{"formula": "NbReSe4", "sg": "Pm, #6", "xc": "r²SCAN+D3(BJ)", "average Re-site bond length (6 nearest neighbors) [Å]": 2.517}
{"formula": "TiReSe2Te2", "sg": "C2/m, #12", "xc": "r²SCAN+D3(BJ)", "average Re-site bond length (6 nearest neighbors) [Å]": 2.605}
{"formula": "ReW2S6", "sg": "Cm, #8", "xc": "r²SCAN+D3(BJ)", "average Re-site bond length (6 nearest neighbors) [Å]": 2.389}